DFT results

compound & symmetry & case & method & result \\
\hline
tetragonal Ga3P2Sb & I-4m2 & neutral phosphorus monovacancy, cell size N_atoms = 30 & PBE+D3 & calculated occupied-unoccupied gap 0.000 eV \\
CaCoSi2O6 & C2/c & - & PBEsol+U & calculated occupied-unoccupied gap 2.644 eV \\
Ga2S2Te & I41md & Sn substituting for Ga, 1 in 12 & PBE0 & calculated occupied-unoccupied gap 1.449 eV; total magnetic moment per cell 1 μB; maximum spin magnetic moment on a single atom 0.258 μB \\
β-lead monoxide & Pbcm & substitutional indium on the lead site, sublattice concentration 1/16 & HSE06 & calculated occupied-unoccupied gap 1.401 eV; total magnetic moment per cell 1 μB; maximum spin magnetic moment on a single atom 0.091 μB \\
orthorhombic Ba2ZrTiO6 & Pmm2 & substitutional vanadium on the titanium site, sublattice concentration 1/4 & HSE06 & calculated occupied-unoccupied gap 2.923 eV; total magnetic moment per cell 1 μB; maximum spin magnetic moment on a single atom 0.769 μB \\
trigonal HfSSe & P3m1 & - & PBE+rVV10L & calculated occupied-unoccupied gap 0.160 eV \\
ZrTiS2Se2 & P3m1 & under -3% of biaxial strain in the (0001) plane & r2SCAN+rVV10 & calculated occupied-unoccupied gap 0.000 eV \\
hexagonal SrIn2P2 & P63/mmc & - & WC & calculated occupied-unoccupied gap 0.110 eV \\